Computed values

the gas-phase reaction SiMeF3 → SiF3 + Me
functional: a collision-limit estimate on ωB97M-V//PBE0-D3(BJ)
remark: not checked against measurements
log10 of an upper bound on the high-pressure rate constant in s⁻¹ (200 °C): -29.5
log10 of an upper bound on the high-pressure rate constant in s⁻¹ (300 °C): -21.2
log10 of an upper bound on the high-pressure rate constant in s⁻¹ (400 °C): -15.3

α-cristobalite SiO$_2$(101) terminated by 4.9 non-geminal single silanol groups per nm², reaction O-SiMe3* + H2O2 → O-SiMe2(OMe)* + H2O (oxidant's insertion; following O-H* + SiMe3(NMe2) → O-SiMe3* + HNMe2; the grafted Si is bonded to one O of the surface), slab model with a 1.63 nm² lateral cell
functional: ωB97M-V//r²SCAN+rVV10
remark: not checked against measurements
activation barrier (from the adsorbed state): 2.06 eV
transition-state energy (relative to the separated reactants): 1.39 eV
reverse barrier (from the adsorbed products): 5.71 eV

4H-SiC (#186), Mg atom occupying a C lattice site (Mg$_{C}$), polytype 4H, Mg relaxed away from the quasi-cubic C position, resembling a vacancy–interstitial pair, 1×10²⁰ neutral defects per cm³
functional: r²SCAN + T-matrix and Boltzmann transport
remark: this method missed its lab check
lattice thermal conductivity at 300 K (perpendicular to c): 171 W/(m K)
lattice thermal conductivity at 300 K (along c): 154 W/(m K)

amorphous In-Ga-Zn-O (In:Ga:Zn = 1:1:4), Zn atom (bonded to 4 O; 3.62 Å from the defect) at interstitial H (charge +1; as a hydroxyl; nearest metals Ga at 2.4 Å, Zn at 2.6 Å, In at 2.6 Å, Ga at 3.1 Å and Ga at 3.5 Å)
functional: LAK on r²SCAN geometries
remark: such values missed their lab check; a learned potential made the glass
quadrupole coupling C_Q of ⁶⁷Zn: 21.4 MHz

Mg-doped wurtzite ZnO with Mg on 66.7% of cation sites, (0001) film, 0% biaxial strain, Mg$_{32}$Zn$_{16}$O$_{48}$ SQS cell, homogeneous polarization switching via the h-BN-like structure
functional: LDA
spontaneous polarization (half the charge switched along c): 79.9 μC/cm²

single interstitial La atom in a-Ta$_2$O$_5$, +3 charge state, average over supercells
functional: r2SCAN
remark: a learned potential made the glass
Bader charge of La (at the transition state of migration): 2.18 e
net spin moment (at the transition state of migration): 0 μB
distance from La to its nearest atom (at the transition state of migration): 2.19 Å
strain energy of the glass (at the transition state of migration): 4.70 eV

regular O atom near the a-SiO$_2$/a-InGaZnO$_4$ interface, 5.6 Å into the amorphous SiO2 from interface 2, total charge +1, reaction: among the atoms of O-H, a step that breaks O-H and forms O-H
functional: r2SCAN
remark: one path at one site in one model; a more direct path may be much lower; not checked against measurements
forward barrier: 0.47 eV

reaction MoO2Cl2* + Si* → MoO2Cl* + SiCl* on Mo/Si-terminated tetragonal MoSi2(110)
functional: harmonic transition-state theory on r²SCAN+rVV10//rev-vdW-DF2
remark: the same calculation in rev-vdW-DF2 missed its lab check on barriers
log10 of the forward rate constant in s⁻¹ (200 °C, per site at unit coverages): 2.2
log10 of the forward rate constant in s⁻¹ (300 °C, per site at unit coverages): 4.2
log10 of the forward rate constant in s⁻¹ (400 °C, per site at unit coverages): 5.6
log10 of the backward rate constant in s⁻¹ (300 °C, per site at unit coverages): 7.1

H$_2$O_ads → OH_ads + H_ads on silicon-terminated CoSi$_2$(111)
functional: RPBE//rev-vdW-DF2
activation barrier from the adsorbed reactant: 0.47 eV
energy of the transition state relative to the gas-phase reactant: 0.45 eV

amorphous Si$_3$N$_4$, surface groups: 4.3 NH$_2$/nm² + 4.3 NH/nm², tricarbonyl(trimethylenemethane)ruthenium adsorbed on a full inhibitor layer of benzoic acid (bound by PhCOOH + NH2* → C7H5O2* + NH3; 4.3 per nm²), 1.16 nm² of surface per supercell
functional: ωB97M-V//r²SCAN+rVV10
remark: not checked against measurements; one patch of a glass that a learned potential made; the slab has a lower form
molecular adsorption energy (negative if bound): -0.57 eV

GaN, Ni atom occupying a Ga lattice site (Ni$_{Ga}$), charge 0, spin 3/2, about C3v symmetry, nucleus: N with 1 Ni at 1.95 Å and 3 Ga at 1.95 Å, 1.95 Å from the atom with the most spin, mean of 4 alike
functional: r²SCAN on HSE06 geometries
remark: in a test radical the isotropic part was over 25% off the all-electron value
isotropic ¹⁴N hyperfine coupling a: 11.8 MHz
axial ¹⁴N hyperfine coupling b (A∥ = a + 2b): 2.73 MHz

cyclo[CH(O)CHCHCHCH]* + O* → cyclo[CCHCH(O)CHCH]* + OH* on Ru(10$\bar{1}$1)
functional: rev-vdW-DF2
remark: not checked against measurements
reaction energy (each species adsorbed separately): 0.54 eV

a-InZnO (In:Zn = 1:2), O atom (bonded to 1 In and 2 Zn; to 1 In and 3 Zn without the defect; 3.76 Å from the defect) at interstitial H (charge -1; as H on metal; nearest metals Zn at 1.6 Å, Zn at 1.8 Å, Zn at 2.3 Å, Zn at 3.1 Å and In at 3.3 Å)
functional: HSE06 on r²SCAN geometries
remark: such values missed their lab check; a learned potential made the glass; usually not the lowest form at this charge; includes a lasting rearrangement of the glass
quadrupole coupling C_Q of ¹⁷O: 5.72 MHz

substitutional F at the O site in amorphous InGaZnO$_4$ quenched at 3 K/ps, O site with Zn–O = 1.97 Å and In–O = 2.10, 2.27, 2.45 Å before defect formation, E$_F$ = E$_{CBM}$, chemical potentials from ½F$_2$ and ½O$_2$
functional: HSE06 (relaxed in HSE06)
remark: a learned potential made the glass; not checked against measurements; one site in one model; includes a lasting rearrangement of the glass
formation energy (charge -1): -0.31 eV

clean (100) surface of TiN, reaction RuCp2 → C10H9Ru* + H* (by C-H scission, with the H going to the surface's N; RuCp2 = bis(cyclopentadienyl)ruthenium) at a full inhibitor layer of trimethoxy(propyl)silane (bound by Si(nPr)(OMe)3 → SiC5H13O2* + CH3O*; 1.7 per nm²), less one molecule per cell,, 1.78 nm² of surface per supercell
functional: optB88-vdW//r²SCAN+rVV10
remark: not checked against measurements
transition-state energy (relative to the separated reactants): 0.10 eV
activation barrier (from the adsorbed state): 1.13 eV
shift of the transition-state energy by the inhibitor (inhibited less uninhibited surface, each at its best site): -0.21 eV
reaction energy (from the separated reactants to the adsorbed products): -0.12 eV

gaseous BCl2(OiPr), name: dichloro(isopropoxy)borane
functional: r²SCAN-D4//ωB97X-D3(BJ)
remark: not checked against measurements; the ion is at best metastable
anion vertical detachment energy: 1.36 eV